Simulation summary

r²SCAN molecular dynamics gives the recoil ejection of F from the surface of fluorinated monoclinic HfO2(001), with 7.6 bridging F per nm², then modified (added HF: 0.9 per nm²) (8.155 eV F recoil perpendicular to and away from the surface, outermost site, 1 F–Hf surface bond, cell area 1.06 nm², 0 K, one run) (remark: the fragment may still share charge with the slab where its flight was stopped) a magnetization integrated over the atomic spheres of the F at 58.06 fs of 0.33 μB.